First-principles data

## hydroxylated α-Al2O3 (0001) facet with bridge-bonded OH at a surface concentration of 15.3/nm², B atom (bonded to 3 Br, and to O of the surface) of intact adsorbed BBr3, coverage 0.73 per nm²
PBEsol ΔSCF on r²SCAN+rVV10 geometries results
remark: not checked against measurements; a bond of the surface opens
EB(B 1s) − EB(B 1s of B bonded to 3 Br in gas-phase BBr3): -2.32 eV

## wurtzite BeO in P63mc, B on Be's site, in its lowest form at each charge
HSE06 hybrid DFT results
remark: not checked against measurements
E_f(strained) − E_f(unstrained) for q = +1 at EF = E_VBM, hydrostatic ΔV/V0 = -1.5%: -50 meV
E_f(strained) − E_f(unstrained) for q = +1 at EF = E_VBM, hydrostatic ΔV/V0 = +1.5%: 48 meV
strain-induced shift in formation energy under -2% in-plane biaxial strain on (001), q = +1, EF = E_VBM: -101 meV
strain-induced shift in formation energy under +2% in-plane biaxial strain on (001), q = +1, EF = E_VBM: 197 meV
ΔE_form (-1% strain, uniaxial stress ∥ [100], q = +1, EF at VBM, most stable orientation): -24 meV
ΔE_form (+1% strain, uniaxial stress ∥ [100], q = +1, EF at VBM, most stable orientation): 40 meV

## α-cristobalite SiO2(101) with 4.9 single silanols per nm², C atom (in C9H27N3Sn; bonded to H, 2 C and Sn) of reacted Sn(iPr)(NMe2)3 (turned into C9H27N3Sn (with H2 from the slab, on O)), coverage 0.61 per nm²
r²SCAN ΔSCF on r²SCAN+rVV10 geometries results
remark: its lab check passed, but had no case like this; other products may be lower
C 1s XPS peak position on a binding-energy scale zeroed at the adsorbate-free surface's vacuum level and calibrated with one measured line: 290.42 eV

## CH3CH2CH2 adsorbed on Al-terminated Al3Ti(110)
RPBE//rev-vdW-DF2 results
remark: the same calculation in rev-vdW-DF2 missed its lab check
formation energy with CH4(g) and H2(g) as reference states: 2.53 eV

## amorphous InGaO_x (In/Ga = 1/2), Ga atom (neighbours O at 1.83, 1.84 and 1.90 Å; H at 1.79 Å; nearest metal Ga at 2.97 Å; 1.79 Å from the defect) with the most spin in its sphere at an O vacancy holding two H (charge +1; as H2; the missing O was bonded to 4 Ga; nearest metals Ga at 1.9 Å, Ga at 2.2 Å, Ga at 2.3 Å, Ga at 2.3 Å and Ga at 3.3 Å)
LAK on r²SCAN geometries results
remark: a learned potential made the glass; this form is never the stable one in HSE06
integrated s spin density within the atom's PAW sphere: 0.095 electrons
p-projected spin density integrated over the atomic PAW sphere: 0.102 electrons
d-orbital spin population in the atom's PAW sphere: 0.008 electrons

## bare TiN(100) versus amorphous SiO2 with 4.1 OH per nm², initial uptake of (benzene)(1,3-cyclohexadiene)ruthenium after the inhibitor butanethiol (100 Pa; a layer with a one-molecule gap in each cell wherever it stays), precursor at 10 Pa
transition-state theory on optB88-vdW//r²SCAN+rVV10 (no better than guessing on published processes) results
remark: r2SCAN+rVV10 missed its lab check on sticking probabilities; first steps on ideal surfaces, not a film's selectivity; one patch of a glass that a learned potential made; the limits are for a further step that takes 1 s or no time; the slab has a lower form; this approach missed its lab check on selectivity; uptake on SiO2 may be too low; uptake on TiN(100) is rough
lower limit of log10 of the uptake rate on TiN(100) over that on SiO2 at 150 °C: -46.2
lower limit of log10 of the uptake rate on TiN(100) over that on SiO2 at 250 °C: -37.7
lower limit of log10 of the uptake rate on TiN(100) over that on SiO2 at 350 °C: -31.7
upper bound on log10(r_TiN(100)/r_SiO2) at 150 °C: -45.1
upper bound on log10(r_TiN(100)/r_SiO2) at 250 °C: -33.8
upper bound on log10(r_TiN(100)/r_SiO2) at 350 °C: -26.1

## polar o-phase (Pca21) HfO2 (011) film with 8 layers of metal ions and vacuum on both sides, polar axis c, with 1 HCl taken up on each face per 37 Å² cell
r²SCAN+rVV10 results
remark: not checked against measurements; it may have no barrier to the lower form; only metastable
relative change in interlayer spacing from the bulk value for cation layers 1 and 2 (layer 1 at the positive face of the polarisation): -18.1 %
relative change in interlayer spacing from the bulk value for cation layers 2 and 3 (layer 1 at the positive face of the polarisation): 10.4 %
relative change in interlayer spacing from the bulk value for cation layers 3 and 4 (layer 1 at the positive face of the polarisation): -3.0 %
relative change in interlayer spacing from the bulk value for cation layers 4 and 5 (layer 1 at the positive face of the polarisation): 4.8 %
relative change in interlayer spacing from the bulk value for cation layers 5 and 6 (layer 1 at the positive face of the polarisation): -4.1 %
relative change in interlayer spacing from the bulk value for cation layers 6 and 7 (layer 1 at the positive face of the polarisation): 7.1 %

## two-atom system of uncharged Co and Nb in free space, lowest electronic state found, relative to the separate atoms
scalar-relativistic LDA results
remark: not checked against measurements
V(r = 0.6 Å): 977.1 eV
V(r = 0.7 Å): 525.2 eV
V(r = 0.8 Å): 288.3 eV
V(r = 0.9 Å): 163.5 eV
V(r = 1 Å): 94.31 eV
V(r = 1.1 Å): 53.58 eV

## amorphous InGaZnO4 (cooled at 270 K/ps), In atom (bonded to 6 O; 3.92 Å from the defect) at interstitial H (charge -1; as a hydroxyl; nearest metals Zn at 2.2 Å, Zn at 2.3 Å, In at 2.5 Å, In at 2.6 Å and In at 2.7 Å)
HSE06 on r²SCAN geometries results
remark: such values missed their lab check, which had only other elements; a learned potential made the glass; metals trap two of the electrons, and in HSE06 such forms are almost never as stable as charge +1; includes a lasting rearrangement of the glass
¹¹⁵In C_Q: -184 MHz

## O2 adsorbed on fluorinated β-Ga2O3(010), with 2.9 terminal F and 8.7 bridging F per nm², coverage 0.73 per nm², intact
r²SCAN+rVV10 results
remark: the surface is metastable, as it has a lower form
deformation energy of the surface: 0.03 eV
adsorbate strain energy (distortion/interaction analysis): 0.00 eV
ΔE_int of the deformed adsorbate and slab: -0.34 eV
nonlocal dispersion contribution to the adsorption energy: -0.14 eV
change in zero-point energy upon adsorption: 0.03 eV
highest harmonic wavenumber of the adsorbate: 1619 cm-1

## AlMe3 adsorbed on Ge(111), with one H on each top Ge atom, coverage 0.80 per nm², intact
ωB97M-V//r²SCAN+rVV10 results
remark: not checked against measurements
E_ads (vs. ½ Al2Me6): 0.02 eV

## dissociative attachment of a free electron to CrO2Br (gas phase, products CrOBr⁻ and O)
B2GP-PLYP-D3(BJ)//ωB97X-D3(BJ) results
remark: not checked against measurements; spin-contaminated
thermochemical threshold Eth(0 K): 3.46 eV

## tetragonal rutile SnO2, Ni(Sn) defect
HSE06 hybrid DFT results
remark: this method missed its lab check
lowest stable defect charge state: -2 e

## F/O/Mo(110) (3.6 F nm⁻² adsorbed after ½ ML O in threefold hollows with 2×1 order), reaction F(g) → F(surface), 1.12 nm² cell
rev-vdW-DF2//r²SCAN+rVV10 results
remark: r2SCAN+rVV10 missed its lab check
mean ΔE_rxn from zero up to this coverage: -4.97 eV

## wurtzite AlN alloyed with Li and Si at 12.5% and 25% of the cation sites, respectively, stress-free, one quasi-random Al30Si12Li6N48 cell
DFT (PBEsol) results
ε⊥^S (static, E ⊥ c): 8.78
static dielectric constant parallel to c at constant strain, ε∥^S: 10.56

## aqueous [Zr(C2H4NO2)2(OH)2(H2O)], capped octahedral, singlet, ligand bound by 2 amine N and 2 carboxyl O; ligand, in any protonation state: glycinate
ωB97M-V/SMD//B3LYP-D4 with no outer waters results
E(HOMO): -10.210 eV
energy of the lowest unoccupied molecular orbital (which may be diffuse): 0.646 eV
implicit solvation energy: -204.0 kJ/mol
dipole moment: 16.12 D